| Crystal | Symmetry | Functional | Plasma frequency ω_p [eV] | v_F,rms [×10⁵ m/s] | ρ_0 × λ [×10⁻¹⁶ Ω m²] | Lowest plasma frequency ω_p [eV] | Largest intraband plasma frequency [eV] | Resistivity scaling figure of merit ρλ for the best axis [×10⁻¹⁶ Ω m²] |
|---|---|---|---|---|---|---|---|---|
| La2Mn3CuGe4 | P-4m2 | r²SCAN | 1.71 | 1.90 | 38.0 | 1.29 | 1.88 | 32.2 |
| BaIrCuGa | R3m | r²SCAN | 4.44 | 5.77 | 15.6 | 2.27 | 5.19 | 11.8 |
| Ba2ZnIn7 | P-4m2 | r²SCAN | 3.79 | 7.14 | 26.8 | 2.55 | 4.28 | 22.2 |
| Cs3Sc2US6 | C2/m | r2SCAN+rVV10 | 0.52 | 1.51 | 367 | 0.40 | 0.58 | 277 |